Relaxed structures from a DFT study of Ga on Mo's site in free-standing monolayer 2H-MoTe2

They can include metastable forms and reference structures, such as a clean host or a free molecule. Learned potentials proposed many of the starting structures, and made any amorphous part.

A slab (GaMo35Te72, charge +2, net moment 3 μB), relaxed in r2SCAN+rVV10:
108
Lattice="21.2375 0 0 -10.6187 18.3922 0 0 0 20" pbc="T T F"
Te -8.56 17.253 8.025
Te 8.556 17.254 8.048
Te -6.992 14.221 8.133
Te 6.992 14.223 8.139
Te 10.617 14.274 8.139
Te -5.195 17.351 8.143
Te 5.202 17.35 8.147
Te 3.533 2.087 8.24
Te 7.094 2.056 8.239
Te 10.621 2.056 8.232
Te 14.151 2.055 8.242
Te 8.849 5.119 8.249
Te -1.761 5.156 8.231
Te 1.762 5.159 8.23
Te 7.08 8.169 8.238
Te 10.62 8.171 8.241
Te 14.161 8.167 8.237
Te -5.29 11.207 8.236
Te -1.76 11.223 8.244
Te 1.762 11.225 8.246
Te 5.292 11.209 8.236
Te 8.833 11.218 8.217
Te 12.405 11.217 8.217
Te -3.508 14.281 8.236
Te 0.002 14.286 8.232
Te 3.511 14.282 8.238
Te -1.743 17.369 8.23
Te 1.748 17.37 8.236
Te 17.714 2.078 8.255
Te 5.305 5.124 8.271
Te 12.392 5.118 8.254
Te 15.937 5.116 8.279
Te -3.541 8.166 8.272
Te 0.001 8.163 8.307
Te 3.543 8.171 8.267
Te -0.001 2.096 8.505
Ga 10.629 18.002 9.52
Mo -8.755 15.209 9.904
Mo 8.756 15.205 9.913
Mo 3.735 0 9.965
Mo 10.617 0.017 10.034
Mo 5.321 3.06 10.045
Mo 8.86 3.067 10.04
Mo 12.383 3.062 10.043
Mo 10.618 6.137 10.045
Mo 8.844 9.196 10.033
Mo 12.397 9.193 10.033
Mo -3.532 12.24 10.037
Mo 3.535 12.241 10.038
Mo -7.06 12.263 10.013
Mo 0 12.255 10.048
Mo 7.061 12.262 10.017
Mo 10.619 12.261 9.982
Mo -5.315 15.337 9.987
Mo -1.75 15.327 10.03
Mo 1.753 15.323 10.032
Mo 5.315 15.34 9.994
Mo -3.525 18.38 10.023
Mo 3.532 18.385 10.027
Mo 6.872 18.387 9.988
Mo 15.921 3.052 10.056
Mo 1.891 3.249 10.111
Mo 19.351 3.251 10.12
Mo -3.502 6.125 10.077
Mo -0.001 6.081 10.099
Mo 3.507 6.132 10.072
Mo 7.081 6.147 10.052
Mo 14.161 6.148 10.055
Mo -1.786 9.207 10.068
Mo 1.789 9.206 10.067
Mo 5.326 9.186 10.052
Mo 15.911 9.184 10.053
Te -8.834 17.426 11.557
Te 8.818 17.422 11.568
Te 10.622 14.347 11.717
Te 3.576 2.01 11.842
Te 7.099 2.034 11.83
Te 10.618 2.047 11.846
Te 14.139 2.033 11.839
Te 5.32 5.109 11.842
Te 8.855 5.112 11.843
Te 12.383 5.112 11.842
Te 15.92 5.108 11.846
Te 0.002 8.193 11.85
Te 10.619 8.186 11.835
Te -5.316 11.243 11.834
Te 5.317 11.241 11.836
Te 8.859 11.259 11.805
Te 12.381 11.259 11.803
Te -7.072 14.31 11.806
Te -3.545 14.307 11.8
Te -0.001 14.303 11.842
Te 3.545 14.305 11.805
Te 7.071 14.307 11.813
Te -5.256 17.347 11.835
Te -1.759 17.369 11.83
Te 1.757 17.37 11.828
Te 17.671 2.011 11.858
Te 0.005 2.3 11.857
Te -3.557 8.19 11.862
Te 3.559 8.19 11.863
Te 7.096 8.182 11.855
Te 14.143 8.183 11.859
Te -1.771 11.252 11.858
Te 1.772 11.251 11.857
Te 5.244 17.343 11.851
Te -1.785 5.194 11.975
Te 1.791 5.191 11.968

A slab (GaMo35Te72, charge +2, net moment 1 μB), relaxed in r2SCAN+rVV10:
108
Lattice="21.2375 0 0 -10.6187 18.3922 0 0 0 20" pbc="T T F"
Te -8.535 17.227 8.008
Te -6.983 14.21 8.149
Te 8.545 17.232 8.05
Te 8.83 11.213 8.247
Te 12.408 11.21 8.245
Te 6.985 14.216 8.161
Te 10.616 14.264 8.153
Te -5.188 17.352 8.171
Te 5.201 17.353 8.181
Te 3.536 2.096 8.267
Te 7.092 2.062 8.28
Te 10.621 2.058 8.271
Te 14.152 2.06 8.281
Te 17.708 2.083 8.282
Te 5.309 5.127 8.303
Te 8.851 5.119 8.287
Te 12.392 5.117 8.293
Te 15.934 5.116 8.317
Te -1.767 5.15 8.283
Te 1.769 5.152 8.28
Te -3.537 8.167 8.307
Te 0.001 8.162 8.339
Te 3.542 8.174 8.301
Te 7.079 8.167 8.275
Te 10.621 8.168 8.277
Te 14.163 8.163 8.274
Te -5.285 11.202 8.268
Te -1.757 11.222 8.28
Te 1.761 11.224 8.283
Te 5.289 11.207 8.269
Te -3.503 14.282 8.268
Te 0.003 14.288 8.267
Te 3.509 14.283 8.273
Te -1.741 17.372 8.265
Te 1.747 17.374 8.274
Te -0.002 2.137 8.457
Ga 10.642 18.06 9.419
Mo -8.754 15.197 9.911
Mo 8.757 15.195 9.928
Mo 3.727 0.01 9.974
Mo 17.502 0.006 10.01
Mo -7.058 12.262 10.041
Mo 7.06 12.263 10.047
Mo 10.62 12.258 10.005
Mo -5.32 15.336 10.01
Mo 5.32 15.341 10.022
Mo 10.616 0.02 10.073
Mo 5.314 3.068 10.084
Mo 8.862 3.068 10.079
Mo 12.383 3.063 10.083
Mo 15.925 3.051 10.097
Mo -3.515 6.134 10.118
Mo 0.002 6.09 10.131
Mo 3.525 6.14 10.11
Mo 7.083 6.145 10.09
Mo 10.619 6.136 10.084
Mo 14.159 6.145 10.095
Mo -1.783 9.206 10.105
Mo 1.788 9.205 10.104
Mo 5.325 9.188 10.087
Mo 8.845 9.195 10.067
Mo 12.399 9.192 10.067
Mo 15.914 9.183 10.088
Mo -3.531 12.241 10.069
Mo 3.536 12.242 10.072
Mo 0.001 12.257 10.084
Mo -1.748 15.33 10.065
Mo 1.753 15.327 10.068
Mo -3.526 18.38 10.057
Mo 3.533 18.387 10.063
Mo 1.871 3.217 10.155
Mo 19.364 3.214 10.159
Te -8.874 17.431 11.523
Te 8.852 17.426 11.551
Te 10.625 14.347 11.735
Te 8.861 11.261 11.834
Te 12.382 11.261 11.831
Te -7.078 14.313 11.828
Te -3.55 14.312 11.829
Te 3.549 14.308 11.836
Te 7.078 14.31 11.84
Te 3.574 1.999 11.876
Te 7.095 2.034 11.865
Te 10.618 2.048 11.888
Te 14.14 2.031 11.878
Te 17.672 2.002 11.898
Te 0.004 2.244 11.888
Te 5.324 5.112 11.885
Te 8.855 5.112 11.883
Te 12.383 5.112 11.883
Te 15.918 5.108 11.888
Te -3.556 8.193 11.903
Te 0.002 8.191 11.889
Te 3.56 8.194 11.902
Te 7.097 8.184 11.89
Te 10.621 8.188 11.871
Te 14.144 8.184 11.894
Te -5.317 11.245 11.866
Te 5.319 11.244 11.87
Te -1.772 11.254 11.893
Te 1.773 11.253 11.892
Te -0.001 14.306 11.878
Te -5.275 17.347 11.853
Te 5.257 17.344 11.874
Te -1.763 17.37 11.867
Te 1.759 17.372 11.866
Te -1.79 5.187 11.992
Te 1.802 5.19 11.986

A slab (GaMo35Te72, charge +2, net moment 3 μB), relaxed in r2SCAN+rVV10:
108
Lattice="21.2375 0 0 -10.6187 18.3922 0 0 0 20" pbc="T T F"
Te 7.022 14.27 8.111
Te 5.251 17.338 8.11
Te 10.626 2.05 8.189
Te 14.152 2.037 8.22
Te 3.578 2.066 8.167
Te 7.1 2.051 8.208
Te 17.684 2.081 8.209
Te -0.059 2.23 8.181
Te 5.327 5.123 8.208
Te 8.86 5.115 8.201
Te 12.394 5.115 8.203
Te 15.927 5.132 8.197
Te -1.785 5.209 8.158
Te 1.799 5.156 8.184
Te -3.534 8.202 8.196
Te 0.019 8.195 8.212
Te 3.553 8.194 8.194
Te 7.088 8.177 8.189
Te 10.627 8.176 8.202
Te 14.165 8.178 8.199
Te -5.282 11.23 8.196
Te -1.753 11.249 8.199
Te 1.775 11.25 8.191
Te 5.309 11.227 8.196
Te 8.841 11.237 8.221
Te 12.409 11.227 8.197
Te -7 14.241 8.157
Te -3.512 14.311 8.212
Te 0.012 14.305 8.191
Te 3.546 14.309 8.239
Te 10.644 14.274 8.209
Te -8.716 17.226 8.18
Te -5.254 17.372 8.184
Te -1.746 17.372 8.194
Te 1.759 17.377 8.197
Te 8.899 17.399 8.62
Mo 3.675 0.042 9.998
Mo 10.623 0.016 10
Mo 17.41 0.023 10
Ga 0.981 0.566 9.996
Mo 5.312 3.067 9.999
Mo 8.875 3.071 10
Mo 12.375 3.068 10
Mo 15.919 3.097 10
Mo -1.839 3.249 9.999
Mo 1.874 3.161 9.998
Mo 0.001 6.136 9.999
Mo 10.625 6.134 10
Mo 14.167 6.139 10
Mo -3.536 6.168 10
Mo 3.555 6.167 9.999
Mo 7.097 6.15 10
Mo -5.303 9.2 10
Mo -1.76 9.212 10
Mo 1.794 9.221 10
Mo 5.326 9.192 10
Mo 8.845 9.182 10
Mo 12.4 9.199 10
Mo -7.045 12.245 10
Mo 3.547 12.232 10
Mo 10.642 12.237 10
Mo -3.521 12.262 10
Mo 0.015 12.27 10
Mo 7.045 12.296 10
Mo 8.725 15.065 10
Mo -8.725 15.175 9.999
Mo -5.304 15.325 9.999
Mo -1.736 15.335 10
Mo 1.748 15.348 10
Mo 5.374 15.364 10
Mo 3.553 18.345 10
Mo -3.5 18.387 9.999
Te 8.901 17.4 11.377
Te 10.626 2.05 11.811
Te 14.153 2.038 11.78
Te 3.577 2.065 11.83
Te 7.099 2.051 11.79
Te 17.685 2.081 11.791
Te -0.058 2.229 11.816
Te 5.326 5.122 11.79
Te 8.86 5.115 11.799
Te 12.394 5.115 11.798
Te 15.928 5.132 11.803
Te -1.785 5.208 11.842
Te 1.799 5.155 11.814
Te -3.534 8.202 11.803
Te 0.019 8.194 11.788
Te 3.553 8.193 11.806
Te 7.088 8.177 11.811
Te 10.627 8.176 11.798
Te 14.165 8.178 11.801
Te -5.283 11.231 11.804
Te -1.754 11.249 11.801
Te 1.775 11.249 11.81
Te 5.309 11.227 11.804
Te 8.841 11.237 11.78
Te 12.409 11.227 11.803
Te -7.001 14.242 11.841
Te -3.513 14.311 11.788
Te 0.011 14.305 11.81
Te 3.547 14.309 11.761
Te 10.644 14.275 11.791
Te -8.717 17.227 11.815
Te -5.255 17.372 11.814
Te -1.747 17.372 11.806
Te 1.759 17.377 11.804
Te 7.022 14.271 11.89
Te 5.251 17.338 11.89

A slab (GaMo35Te72, charge +2, net moment 5 μB), relaxed in r2SCAN+rVV10:
108
Lattice="21.2375 0 0 -10.6187 18.3922 0 0 0 20" pbc="T T F"
Te -1.776 5.183 8.138
Te 1.782 5.183 8.138
Te -7.018 14.262 8.137
Te 7.023 14.261 8.139
Te -5.239 17.344 8.137
Te 5.243 17.343 8.138
Te 7.094 2.044 8.207
Te 14.149 2.043 8.209
Te 3.56 2.056 8.203
Te 10.622 2.052 8.188
Te 17.683 2.055 8.205
Te 5.317 5.123 8.208
Te 8.854 5.112 8.202
Te 12.389 5.112 8.203
Te 15.927 5.122 8.208
Te -3.547 8.187 8.201
Te 0.003 8.185 8.224
Te 3.552 8.187 8.202
Te 7.088 8.173 8.189
Te 10.621 8.174 8.203
Te 14.155 8.172 8.189
Te -5.302 11.227 8.201
Te -1.763 11.244 8.192
Te 1.768 11.244 8.193
Te 5.307 11.227 8.202
Te 8.843 11.232 8.209
Te 12.399 11.232 8.208
Te -3.529 14.302 8.223
Te 0.003 14.301 8.192
Te 3.534 14.302 8.225
Te 10.621 14.286 8.204
Te -1.753 17.375 8.201
Te 1.758 17.374 8.201
Te 0.002 2.19 8.31
Te -8.719 17.297 8.304
Te 8.724 17.298 8.311
Ga 0.003 0.002 10.007
Mo 3.753 0.006 9.999
Mo 10.621 0.022 9.999
Mo 17.487 0.004 10.002
Mo 5.325 3.075 9.999
Mo 8.864 3.062 9.998
Mo 12.379 3.062 9.999
Mo 15.918 3.074 10
Mo -1.875 3.249 10.002
Mo 1.881 3.248 10.001
Mo -3.514 6.142 9.999
Mo 0.003 6.099 10
Mo 3.519 6.141 9.999
Mo 7.084 6.145 9.999
Mo 10.622 6.133 9.999
Mo 14.159 6.145 9.999
Mo -1.783 9.213 9.999
Mo 1.788 9.213 9.999
Mo 5.329 9.187 9.999
Mo 8.842 9.189 9.999
Mo 12.401 9.19 9.999
Mo 15.913 9.188 9.999
Mo -3.532 12.242 9.998
Mo 3.537 12.241 10
Mo 10.621 12.249 10
Mo -7.057 12.279 9.999
Mo 0.002 12.263 9.999
Mo 7.061 12.278 10
Mo -8.743 15.144 9.999
Mo 8.747 15.143 10.002
Mo -5.336 15.345 9.998
Mo -1.747 15.334 9.998
Mo 1.751 15.334 9.999
Mo 5.341 15.345 10.001
Mo -3.541 18.369 9.998
Mo 3.545 18.369 10
Te 0.002 2.197 11.698
Te -8.719 17.298 11.694
Te 8.72 17.297 11.697
Te 7.095 2.043 11.789
Te 14.148 2.043 11.79
Te 3.562 2.056 11.796
Te 10.621 2.052 11.809
Te 17.682 2.056 11.798
Te 5.317 5.123 11.79
Te 8.854 5.112 11.794
Te 12.389 5.112 11.795
Te 15.926 5.123 11.79
Te -3.547 8.188 11.797
Te 0.002 8.186 11.775
Te 3.552 8.187 11.797
Te 7.088 8.172 11.809
Te 10.622 8.173 11.795
Te 14.155 8.173 11.809
Te -5.302 11.227 11.796
Te -1.763 11.244 11.805
Te 1.767 11.244 11.806
Te 5.306 11.226 11.798
Te 8.844 11.231 11.791
Te 12.399 11.231 11.79
Te -3.528 14.302 11.774
Te 0.002 14.301 11.805
Te 3.533 14.301 11.775
Te 10.622 14.286 11.797
Te -1.753 17.375 11.796
Te 1.756 17.375 11.797
Te -1.777 5.186 11.863
Te 1.783 5.185 11.862
Te -7.017 14.262 11.861
Te 7.022 14.26 11.863
Te -5.238 17.344 11.86
Te 5.241 17.343 11.863

A slab (GaMo35Te72, charge +2, net moment 3 μB), relaxed in r2SCAN+rVV10:
108
Lattice="21.2375 0 0 -10.6187 18.3922 0 0 0 20" pbc="T T F"
Te -8.483 17.175 7.942
Te -6.973 14.18 8.204
Te -5.145 17.344 8.205
Te 3.563 2.111 8.259
Te 7.122 2.055 8.328
Te 1.778 5.214 8.302
Te -5.281 11.195 8.349
Te 12.403 11.2 8.326
Te 6.988 14.238 8.293
Te -3.488 14.274 8.334
Te 10.579 14.255 8.251
Te -1.718 17.369 8.344
Te 5.24 17.355 8.343
Te 17.708 2.044 8.424
Te 10.639 2.054 8.364
Te 14.165 2.051 8.403
Te 0.003 2.239 8.431
Te 5.318 5.148 8.358
Te 8.86 5.119 8.367
Te 12.397 5.109 8.388
Te 15.932 5.101 8.416
Te -1.784 5.171 8.354
Te -3.542 8.171 8.391
Te 0 8.184 8.412
Te 3.55 8.195 8.377
Te 7.082 8.176 8.357
Te 10.62 8.164 8.368
Te 14.163 8.155 8.367
Te -1.75 11.227 8.365
Te 1.77 11.238 8.372
Te 5.295 11.22 8.373
Te 8.823 11.216 8.354
Te 0.018 14.292 8.363
Te 3.526 14.296 8.398
Te 8.638 17.256 8.354
Te 1.765 17.373 8.382
Ga -10.376 18.192 9.343
Mo -8.753 15.193 9.942
Mo -6.905 18.387 9.947
Mo 5.33 3.065 10.105
Mo 1.895 3.246 10.128
Mo -3.53 12.245 10.147
Mo 10.632 12.25 10.1
Mo -7.062 12.257 10.114
Mo 8.757 15.152 10.102
Mo -5.317 15.333 10.058
Mo -1.751 15.329 10.145
Mo -3.523 18.381 10.113
Mo 10.621 0.017 10.169
Mo 8.863 3.065 10.153
Mo 12.385 3.063 10.186
Mo 15.934 3.053 10.217
Mo -1.851 3.23 10.227
Mo -3.519 6.14 10.203
Mo 0.005 6.099 10.188
Mo 3.517 6.144 10.164
Mo 7.085 6.146 10.162
Mo 10.621 6.132 10.173
Mo 14.159 6.14 10.19
Mo -1.785 9.209 10.187
Mo 1.79 9.211 10.183
Mo 5.329 9.187 10.177
Mo 8.842 9.188 10.161
Mo 12.399 9.19 10.155
Mo 15.916 9.184 10.175
Mo 3.536 12.239 10.179
Mo 0.004 12.258 10.175
Mo 7.058 12.273 10.159
Mo 1.753 15.332 10.179
Mo 5.329 15.338 10.172
Mo 3.531 18.382 10.19
Mo 6.901 18.375 10.214
Te -8.996 17.47 11.481
Te 10.672 14.328 11.835
Te 8.734 17.3 11.833
Te 3.565 1.989 11.852
Te 7.078 2.033 11.921
Te 0.03 2.239 11.885
Te 5.314 5.091 11.931
Te -5.318 11.254 11.945
Te 8.87 11.253 11.928
Te 12.395 11.254 11.921
Te -7.083 14.332 11.875
Te -3.566 14.322 11.9
Te -5.327 17.361 11.877
Te -1.782 17.372 11.944
Te 10.606 2.049 11.977
Te 14.139 2.039 11.992
Te 17.702 2.035 12.019
Te 8.847 5.106 11.96
Te 12.38 5.114 11.981
Te 15.923 5.121 11.991
Te 1.792 5.155 12.03
Te -3.553 8.199 11.99
Te 0.007 8.188 11.962
Te 3.556 8.179 11.975
Te 7.095 8.17 11.978
Te 10.622 8.183 11.961
Te 14.146 8.186 11.983
Te 1.767 11.244 11.987
Te 5.316 11.23 11.972
Te -1.776 11.256 11.976
Te -0.015 14.305 11.971
Te 3.533 14.296 11.957
Te 7.058 14.278 12.005
Te 5.218 17.335 12.034
Te 1.742 17.371 11.981
Te -1.777 5.201 12.058

A slab (GaMo35Te72, charge +2, net moment 1 μB), relaxed in r2SCAN+rVV10:
108
Lattice="21.2375 0 0 -10.6187 18.3922 0 0 0 20" pbc="T T F"
Te -1.761 5.178 8.083
Te 1.772 5.182 8.113
Te 5.216 17.327 8.142
Te 3.584 2.046 8.203
Te 7.105 2.039 8.208
Te 10.622 2.038 8.183
Te 14.156 2.04 8.22
Te 17.686 2.034 8.204
Te 5.308 5.123 8.21
Te 8.852 5.106 8.206
Te 12.385 5.105 8.21
Te 15.934 5.12 8.197
Te -3.548 8.164 8.22
Te 0.008 8.166 8.23
Te 3.556 8.182 8.197
Te 7.087 8.168 8.194
Te 10.616 8.164 8.19
Te 14.15 8.166 8.191
Te -5.302 11.218 8.19
Te -1.765 11.227 8.192
Te 1.766 11.231 8.197
Te 5.301 11.217 8.188
Te 8.842 11.216 8.205
Te 12.393 11.214 8.21
Te -7.062 14.263 8.186
Te -3.533 14.28 8.218
Te -0.002 14.284 8.192
Te 3.53 14.279 8.215
Te 7.052 14.252 8.186
Te 10.617 14.254 8.177
Te -5.225 17.339 8.16
Te 8.639 17.329 8.181
Te -8.674 17.352 8.182
Te -1.748 17.356 8.2
Te 1.753 17.356 8.206
Te -0.005 2.007 8.621
Mo 10.62 0.012 10
Mo 12.373 3.048 10
Mo 5.334 3.074 10
Mo 8.876 3.055 10
Mo 15.947 3.092 10
Mo 1.944 3.31 10
Mo 19.297 3.349 10
Mo -3.489 6.074 10
Mo -0.018 6.053 10
Mo 3.501 6.141 10
Mo 7.077 6.137 10
Mo 10.618 6.139 10
Mo 14.178 6.13 10
Mo -1.775 9.197 10
Mo 1.797 9.196 10
Mo 5.323 9.189 9.999
Mo 8.854 9.174 9.999
Mo 12.384 9.163 9.999
Mo 15.903 9.187 10
Mo -7.054 12.232 9.999
Mo -3.535 12.221 10
Mo -0.004 12.248 10
Mo 3.54 12.228 10
Mo 7.051 12.226 9.999
Mo 10.615 12.239 9.999
Mo 8.813 15.196 9.999
Mo 12.412 15.211 9.999
Mo -5.315 15.327 9.999
Mo -1.751 15.312 10
Mo 1.752 15.306 10
Mo 5.308 15.334 9.999
Ga 10.603 17.255 9.998
Mo -6.896 18.382 9.999
Mo -3.516 18.367 10
Mo 3.542 18.358 10
Mo 6.858 18.374 10
Te -0.004 2.007 11.378
Te 3.584 2.046 11.796
Te 7.105 2.039 11.792
Te 10.622 2.038 11.816
Te 14.156 2.04 11.78
Te 17.686 2.034 11.796
Te 5.308 5.123 11.789
Te 8.852 5.106 11.793
Te 12.385 5.106 11.789
Te 15.934 5.12 11.802
Te -3.548 8.165 11.78
Te 0.008 8.166 11.769
Te 3.556 8.182 11.802
Te 7.087 8.168 11.804
Te 10.616 8.164 11.808
Te 14.149 8.166 11.808
Te -5.302 11.219 11.809
Te -1.765 11.227 11.808
Te 1.766 11.231 11.803
Te 5.301 11.217 11.811
Te 8.842 11.216 11.793
Te 12.393 11.214 11.788
Te -7.063 14.263 11.812
Te -3.533 14.28 11.781
Te -0.002 14.284 11.807
Te 3.53 14.279 11.784
Te 7.052 14.252 11.813
Te 10.617 14.254 11.821
Te -5.225 17.338 11.839
Te 8.64 17.329 11.817
Te -8.675 17.352 11.816
Te -1.748 17.356 11.799
Te 1.753 17.356 11.794
Te -1.761 5.178 11.917
Te 1.772 5.182 11.886
Te 5.216 17.327 11.858

A slab (GaMo35Te72, net moment 3 μB), relaxed in r2SCAN+rVV10:
108
Lattice="21.2375 0 0 -10.6187 18.3922 0 0 0 20" pbc="T T F"
Te 10.62 14.261 8.129
Te -8.596 17.306 8.064
Te 8.599 17.305 8.064
Te 7.083 2.049 8.234
Te 10.62 2.047 8.223
Te 14.158 2.049 8.234
Te -1.748 5.146 8.218
Te 1.751 5.147 8.218
Te 5.294 5.119 8.248
Te 8.845 5.108 8.234
Te 12.396 5.108 8.234
Te 15.947 5.119 8.248
Te -3.535 8.177 8.237
Te 3.538 8.177 8.237
Te 7.075 8.165 8.219
Te 10.621 8.162 8.212
Te 14.166 8.165 8.219
Te -5.289 11.22 8.204
Te -1.759 11.232 8.222
Te 1.762 11.232 8.222
Te 5.292 11.219 8.203
Te 8.838 11.216 8.197
Te 12.404 11.216 8.197
Te -7.033 14.258 8.166
Te -3.517 14.286 8.219
Te 0.001 14.294 8.215
Te 3.519 14.287 8.218
Te 7.036 14.256 8.164
Te -5.203 17.348 8.152
Te 5.206 17.348 8.15
Te -1.746 17.367 8.222
Te 1.748 17.367 8.221
Te 3.514 2.068 8.275
Te 17.725 2.069 8.273
Te 0.002 8.171 8.27
Te 0.001 1.893 8.666
Ga 10.622 17.448 9.791
Mo 8.824 15.234 9.929
Mo 12.415 15.236 9.931
Mo 10.621 0.007 10.022
Mo 5.325 3.074 10.037
Mo 8.859 3.059 10.025
Mo 12.382 3.059 10.025
Mo 15.916 3.074 10.037
Mo 7.074 6.139 10.027
Mo 10.621 6.133 10.02
Mo 14.167 6.139 10.028
Mo -3.511 6.152 10.047
Mo 3.514 6.151 10.047
Mo -1.78 9.212 10.036
Mo 1.783 9.212 10.036
Mo 5.317 9.199 10.019
Mo 8.851 9.186 10.004
Mo 12.39 9.185 10.005
Mo 15.924 9.198 10.02
Mo -7.055 12.242 9.99
Mo -3.534 12.244 10.012
Mo 3.537 12.244 10.011
Mo 7.057 12.242 9.989
Mo 0.002 12.262 10.022
Mo 10.62 12.254 9.967
Mo -5.298 15.335 9.989
Mo -1.754 15.319 10.015
Mo 1.756 15.32 10.014
Mo 5.301 15.334 9.987
Mo -6.893 18.351 9.986
Mo -3.517 18.374 10.017
Mo 3.52 18.373 10.016
Mo 6.894 18.353 9.984
Mo -1.836 3.255 10.109
Mo 1.837 3.256 10.109
Mo 0.002 6.117 10.071
Te -8.745 17.383 11.72
Te 8.747 17.382 11.718
Te 3.561 2.014 11.812
Te 7.094 2.036 11.818
Te 10.621 2.044 11.826
Te 14.147 2.035 11.817
Te 17.678 2.014 11.812
Te 0.002 2.218 11.833
Te 5.311 5.12 11.825
Te 8.852 5.111 11.814
Te 12.389 5.111 11.815
Te 15.93 5.119 11.825
Te -3.553 8.202 11.831
Te 0.002 8.206 11.827
Te 3.556 8.202 11.831
Te 7.089 8.183 11.816
Te 10.62 8.179 11.808
Te 14.151 8.183 11.816
Te -5.312 11.243 11.811
Te 5.315 11.243 11.811
Te 8.855 11.245 11.778
Te 12.385 11.245 11.779
Te -1.769 11.253 11.825
Te 1.773 11.253 11.825
Te -7.085 14.297 11.773
Te -3.541 14.296 11.791
Te 0.001 14.301 11.82
Te 3.544 14.297 11.79
Te 7.088 14.296 11.773
Te 10.62 14.303 11.751
Te -5.24 17.335 11.842
Te 5.243 17.335 11.84
Te -1.753 17.362 11.816
Te 1.757 17.361 11.816
Te -1.783 5.209 11.936
Te 1.786 5.21 11.936

A slab (GaMo35Te72, net moment 1 μB), relaxed in r2SCAN+rVV10:
108
Lattice="21.2375 0 0 -10.6187 18.3922 0 0 0 20" pbc="T T F"
Te 10.621 14.263 8.128
Te -8.604 17.311 8.073
Te -5.202 17.345 8.139
Te 5.206 17.346 8.138
Te 8.605 17.308 8.071
Te 7.082 2.047 8.221
Te 10.62 2.046 8.207
Te 14.159 2.047 8.221
Te -1.748 5.148 8.207
Te 1.751 5.15 8.205
Te 5.294 5.117 8.235
Te 8.845 5.107 8.222
Te 12.396 5.108 8.221
Te 15.947 5.117 8.235
Te -3.536 8.177 8.226
Te 3.539 8.177 8.226
Te 7.076 8.167 8.208
Te 10.62 8.164 8.202
Te 14.164 8.166 8.208
Te -5.292 11.221 8.195
Te -1.76 11.232 8.211
Te 1.763 11.232 8.211
Te 5.294 11.221 8.194
Te 8.84 11.218 8.192
Te 12.402 11.218 8.192
Te -7.039 14.261 8.165
Te -3.519 14.286 8.21
Te 0.001 14.293 8.203
Te 3.521 14.286 8.21
Te 7.041 14.259 8.162
Te -1.747 17.366 8.21
Te 1.749 17.366 8.208
Te 3.512 2.062 8.271
Te 17.728 2.063 8.269
Te 0.001 8.17 8.259
Te 0.002 1.91 8.646
Ga 10.618 17.462 9.809
Mo 8.829 15.234 9.931
Mo 12.411 15.237 9.932
Mo 10.621 0.008 10.009
Mo 5.328 3.074 10.024
Mo 8.859 3.057 10.011
Mo 12.381 3.058 10.011
Mo 15.914 3.073 10.025
Mo -3.512 6.15 10.035
Mo 3.515 6.15 10.035
Mo 7.073 6.139 10.015
Mo 10.62 6.133 10.007
Mo 14.167 6.138 10.015
Mo -1.781 9.212 10.025
Mo 1.783 9.212 10.025
Mo 5.318 9.2 10.009
Mo 8.851 9.185 9.996
Mo 12.389 9.185 9.996
Mo 15.922 9.199 10.009
Mo -7.056 12.242 9.985
Mo -3.534 12.243 10.002
Mo 3.538 12.244 10.002
Mo 7.058 12.242 9.984
Mo 0.002 12.261 10.011
Mo 10.62 12.256 9.966
Mo -5.297 15.337 9.982
Mo -1.754 15.318 10.003
Mo 1.756 15.319 10.003
Mo 5.301 15.337 9.98
Mo -6.883 18.339 9.981
Mo 6.887 18.341 9.979
Mo -3.519 18.373 10.006
Mo 3.521 18.372 10.005
Mo -1.836 3.262 10.1
Mo 1.838 3.265 10.098
Mo 0.002 6.117 10.062
Te -8.736 17.385 11.722
Te 8.735 17.38 11.722
Te 3.561 2.014 11.798
Te 7.095 2.036 11.806
Te 10.62 2.043 11.813
Te 14.145 2.035 11.805
Te 17.678 2.013 11.8
Te 0.003 2.219 11.823
Te 5.312 5.118 11.814
Te 8.851 5.109 11.8
Te 12.389 5.109 11.801
Te 15.929 5.118 11.815
Te -3.553 8.201 11.82
Te 0.001 8.207 11.816
Te 3.556 8.201 11.819
Te 7.089 8.181 11.805
Te 10.62 8.177 11.798
Te 14.151 8.181 11.806
Te -5.31 11.241 11.803
Te 5.313 11.242 11.803
Te 8.854 11.243 11.773
Te 12.387 11.242 11.773
Te -1.769 11.253 11.815
Te 1.772 11.253 11.814
Te -7.083 14.296 11.768
Te -3.539 14.295 11.781
Te 0.001 14.301 11.808
Te 3.542 14.296 11.78
Te 7.085 14.295 11.768
Te 10.62 14.302 11.753
Te -5.232 17.333 11.84
Te 5.236 17.334 11.837
Te -1.752 17.361 11.802
Te 1.755 17.361 11.803
Te -1.784 5.21 11.928
Te 1.787 5.212 11.929
